First-principles data

Task: estimate the r2SCAN result for InAs (indium arsenide) (space group F-43m, #216) (under (001)[100] shear, all other stress components relaxed) (remark: this method missed its lab check).
Answer: ratio of the ideal strength to the shear modulus 0.232